- tetragonal rutile tin dioxide, Hᵢ–In_Sn complex, charge 0, atom: O with 1 H at 0.98 Å, 2 Sn at 2.15 to 2.17 Å and 1 In at 2.29 Å, 1.0 Å from the defect: PBEsol ΔSCF on r²SCAN geometries (remark: such values missed their lab check) core-level O 1s binding-energy shift (relative to the perfect crystal) 1.82 eV
- solid Ag(C10H22O5)(hfac) (C10H22O5 has SMILES COCCOCCOCCOCCOC), crystal of discrete molecules packed in P21/c, 4 f.u. in the primitive cell: rev-vdW-DF2 (remark: this method missed its lab check on differences between like compounds; this functional's sublimation energies depend on the pseudopotentials) static sublimation energy (no vibrations) 158.0 kJ/mol, sublimation enthalpy at 298 K (estimated as the static energy minus 2RT) 153.0 kJ/mol, energy to separate the crystal into unrelaxed molecules 172.4 kJ/mol, energy change of a free molecule on relaxing from its shape in the crystal -14.5 kJ/mol
- the gas-phase dissociative electron attachment e⁻ + MoCpBr → MoBr⁻ + Cp: PBE0-D3(BJ)//ωB97X-D3(BJ) (remark: not checked against measurements) thermochemical threshold energy at 0 K 2.42 eV
- Si(111) covered by 1 ML Cl (one per top Si atom), etch step H(g) → H (on its neighbour Si), with none of the surface's bonds parted (the first reaction of H• near the Si-Si back bond of (*Si)3SiCl), in-plane supercell area: 1.15 nm2: transition-state theory on HSE06-D3(BJ)//r²SCAN+rVV10 (remark: this method missed its lab check on barriers; another bond may react more easily; semilocal DFT tends to lower or remove radicals' barriers; the saddle may be that of another motion) log10 of the rate of crossing the barrier in s⁻¹ (from the gas at 1 Torr, per free site, 25 °C) 0.7, log10 of the rate of crossing the barrier in s⁻¹ (from the gas at 1 Torr, per free site, 250 °C) 2.6, log10 of the rate of crossing the barrier in s⁻¹ (from the gas at 1 Torr, per free site, 600 °C) 3.6
- gaseous TaCpCl3, name: trichloro(cyclopentadienyl)tantalum: ωB97M-V//ωB97X-D3(BJ) (remark: not checked against measurements; a ground state's spin is unsure) adiabatic electron affinity 1.49 eV
- formation of the CO⁺/Mo(CO)₃(PF₃)⁻ ion pair in electron collisions with free Mo(CO)₄(PF₃) molecules: B2GP-PLYP-D3(BJ)//ωB97X-D3(BJ) (remark: not checked against measurements) thermochemical threshold energy at 0 K 13.87 eV
- Mo (110), bare, reaction Mo(cht)(CO)3 → Mo(cht)(CO)2* + CO* (Mo(cht)(CO)3 = tricarbonyl(cycloheptatriene)molybdenum) at a full inhibitor layer of 3-hexyne (bound by hexyne → C6H9* + ½ H2; 3.3 per nm²), less one molecule per cell,, cell footprint 1.54 nm², gas pressure set to 10 Pa: transition-state theory on optB88-vdW//r²SCAN+rVV10 (remark: not checked against measurements; a spectator ligand has slipped on or left its metal; from a constrained structure, not a true saddle; with estimated vibrations) log10 of the net rate per site in s⁻¹, ignoring competing reactions (150 °C) 4.2, log10 of the net rate per site in s⁻¹, ignoring competing reactions (250 °C) 4.1, log10 of the net rate per site in s⁻¹, ignoring competing reactions (350 °C) 3.8
- the reaction Al(CH3)3Cl* + RuCl(CO)3* → Ru(CH3)Cl(CO)3* + Al(CH3)2Cl* on Al-terminated RuAl(100): optB88-vdW//rev-vdW-DF2 (remark: the same calculation in rev-vdW-DF2 missed its lab check; an adsorbate has partly split) activation barrier from the separately adsorbed reactants 1.15 eV
- aqueous-phase Si–N bond cleavage by H2O, aided by F⁻, in the SiN_x model cluster Si(OH)₃-N(SiH₃)₂, 3 extra explicit H2O, [etchant] = 1 M, direct route, no adduct: LC-ωPBE-D3(BJ)/SMD//B3LYP-D4 (remark: this method missed its lab check; the change with temperature is unreliable; ωB97M-V's Si-N barriers are far below those from measured etch rates) log10 of the Eyring rate per bond in s⁻¹ (80 °C, 1 mol/L of etchant) -3.5
- oxygen vacancy (V_O) in amorphous indium zinc oxide with In:Zn = 1:3, EF = E_CBM, μ = ½E(O₂): DD-PBE0 (remark: a learned potential made the glass; not checked against measurements) standard deviation over samples of the formation energy at the most stable site (charge +2) 0.35 eV, standard deviation over samples of the formation energy at the most stable site (charge 0) 0.31 eV
- W_Mo+V_Se defect complex in free-standing 2H-MoSe₂ single layer: r²SCAN+rVV10 (remark: not checked against measurements) formation energy when neutral (from bcc W, bcc Mo and solid Se) 3.27 eV
- dried amorphous SiO2, with strained, exposed Si and 1.4 free OH per nm², N atom (bonded to 2 C and Si, and to Si of the surface) of intact adsorbed SiMe3(NEt2), coverage 0.69 per nm²: r²SCAN+rVV10 (remark: one small patch, and a learned potential made the glass; the surface is metastable, as it has a lower form) bond length N-C 1.52 Å, bond length N-Si 1.87 Å, bond length N-Si (to the surface) 2.00 Å, height above the adsorbate-free surface's top heavy atom 0.5 Å